DFT results

r²SCAN+rVV10 predicts that the band of the N-N stretch of NH bonded to Hf and N (mixed with the symmetric N-C stretch of CH3 bonded to N; rock of CH3 bonded to N; one mode per cell) at the reacting site after the step O-HfCl3* + Me2NNH2 → O-HfCl2(NHNMe2)* + HCl (earlier: HfCl4 binds at O-H and loses Cl as HCl) on SiO$_{2}$(101) (α-cristobalite, 4.9 single silanols/nm²) (1.6 nm² cell) (remark: the product may have lower forms) has a bond length averaged over the stretching bonds of 1.418 Å, a Cartesian spring constant between the bonded atoms along the internuclear axis of 20.0 eV/Å² and a weight of the assigned motion in the band of 37 %. rev-vdW-DF2 predicts that the band of the Al-O stretch of OH bonded to two Al (the higher in wavenumber of 2 such; 3 modes per cell) at the reacting site after the step O-H* + Hf(MeCp)2Me(OMe) → O-Hf(MeCp)2(OMe)* + CH4 on hydroxylated α-Al2O3(0001), with 15.3 bridging OH per nm² (1.4 nm² cell) (remark: the product may have lower forms) has a bond length averaged over the stretching bonds of 1.800 Å. r²SCAN+rVV10 gives the band of the symmetric C-H stretch of CH3 bonded to Si (3 modes per cell) at the reacting site after the step N-H* + SiMe3(NMe2) → N-SiMe3* + HNMe2 on β-Si$_{3}$N$_{4}$(10$\bar{1}$0) with NH$_{2}$ and NH coverages of 4.5 and 4.5 nm⁻² (1.3 nm² cell) (remark: the product may have lower forms) a bond length averaged over the stretching bonds of 1.094 Å and a Cartesian spring constant between the bonded atoms along the internuclear axis of 29.9 eV/Å². DFT-PBEsol gives the band of the antisymmetric Sn-Cl stretch of Cl bonded to Sn (2 modes per cell) at the reacting site after the step SnCl4(g) → SnCl3* + Cl* (at two bonded surface atoms (bare Si and bare Si)) on otherwise H-covered Si(110) (1.3 nm² cell) (remark: the product may have lower forms) a bond length averaged over the stretching bonds of 2.343 Å. rev-vdW-DF2 gives the band of the antisymmetric N-C stretch of CH2 bonded to C and N (mixed with the rock of CH3 bonded to C; one mode per cell) at the reacting site before the step O-SiH2(NEt2)* + H2O → O-SiH2(OH)* + HNEt2 (earlier: SiH2(NEt2)2 binds at O-H and loses NEt2 as HNEt2) on amorphous InGaZnO4 with 6.9 OH per nm² (1.2 nm² cell) (remark: one small patch, and a learned potential made the glass) a bond length averaged over the stretching bonds of 1.478 Å. DFT-PBEsol predicts that the band of the Mo-O stretch of O bonded to Mo (one mode per cell) at the reacting site before the step O-H* + O-MoO2Cl* → (O)2MoO2* + HCl (earlier: MoO2Cl2 binds at O-H and loses Cl as HCl) on OH-terminated monoclinic HfO$_{2}$(001) (7.6 bridging OH nm⁻²) (1.1 nm² cell) has a bond length averaged over the stretching bonds of 1.694 Å. r²SCAN+rVV10 predicts that the band of the O-H stretch of OH bonded to two Zr (4 modes per cell) on OH-terminated monoclinic ZrO$_{2}$(001) (7.5 bridging OH nm⁻²) (1.1 nm² cell) has a bond length averaged over the stretching bonds of 0.961 Å and a Cartesian spring constant between the bonded atoms along the internuclear axis of 49.5 eV/Å². r²SCAN+rVV10 predicts that the band of the Hf-Cl stretch of Cl bonded to Hf (one mode per cell) at the reacting site after the step HfCl4 → HfCl3* + Cl* on Ru(0001), with a quarter layer of O in hcp hollows (2×2) (1.0 nm² cell) (remark: the product may have lower forms) has a bond length averaged over the stretching bonds of 2.349 Å and a Cartesian spring constant between the bonded atoms along the internuclear axis of 12.6 eV/Å².